Computed values

Calculations on a Si dangling bond (backed by three Si, a model of the Pb1 centre) with Al in place of the Si near the interface of SiO2 on Si(001) (0.7 Å into the Si from interface 2) with hybrid DFT (HSE06) (remark: one site in one model; shallow levels aren't counted) yield a Fermi-level-independent charge state within the band gap of Si of 0.00 e.